Computed values

| Compound | Space group | System | Theory | Remark | Result |
|---|---|---|---|---|---|
| InAl₂N₃ | P6₁ | - | r²SCAN | - | calculated band gap 2.48 eV |
| Na3Li2Cu5O6F2 | P21/m | - | r²SCAN | - | density 4.42 g/cm³; energy above competing phases 40 meV/atom; cohesive energy 3.98 eV/atom; states at Fermi level 0.14 per eV per atom |
| titanium disilicide | Immm | - | r²SCAN | - | magnetic moment 0.00 μB per atom |
| NbPdTe₄ | P4/mcc | - | r2SCAN+rVV10 | - | bulk modulus 79 GPa |
| WTeSe | P63mc | - | r2SCAN+rVV10 | - | density 9.40 g/cm³; energy above competing phases 44 meV/atom; cohesive energy 4.85 eV/atom |
| Al6As4S3 | Cmc21 | - | r2SCAN+rVV10 | - | volume 22.8 Å³ per atom |
| Cs₃InO₃ | P2₁/c | (100) slab | r²SCAN | on (100), next to Cs and O | barrier to splitting adsorbed H2 in r2SCAN 0.01 eV; energy of H2's fragments side by side in r2SCAN -0.44 eV; transition-state energy for splitting H2 in r2SCAN -0.15 eV |
| Sc₂V₆O₉ | C2/m | - | HSE06 | - | calculated band gap 2.50 eV |